Crystal; Symmetry; System; Theory; Result
C8H28F6N2O4V2; P-1; external pressure of 2 GPa; rVV10; lowest zone-centre optic mode frequency (negative when imaginary) 50.08 cm⁻¹
CaMn2P2; I4/mmm; under biaxial strain of +1% in the (001) plane; DFT-LDA; net magnetic moment μ 0.33 μ_B/atom
B4P3As; Amm2; in the unit cell of B4P3Sb; revTPSS; calculated Eg^dir 1.282 eV
CdNi3O4; Pm-3n; -; r2SCAN meta-GGA; formation energy -1.06 eV/atom
Ti2Cr; I4/mmm; -; MACE-MPA-0 (machine-learned potential); B0 101 GPa
AgIn5; I4/mcm; -; PET-MAD-S 1.6 (machine-learned potential); volume 24.7 Å^3/atom
Cr3Si-type V3Pt; -; -; DFT-LDA; N(E) within ~0.2 eV of EF 1.473 states/eV per atom
MgHgZn2Te4; Amm2; -; HSE06 hybrid DFT; calculated Eg^dir 1.355 eV
RbBrF2; R-3m; -; DFT-LDA; calculated Eg^dir 2.815 eV
TiCuNiGa; F-43m; -; AM05; volume 12.6 Å^3/atom
Ti2NbMoS8; Pmm2; uniaxial strain ε = -1% along [100]; r²SCAN+rVV10; volume 19.0 Å^3/atom
ReFe2Al; F-43m; -; r2SCAN meta-GGA; B0 192 GPa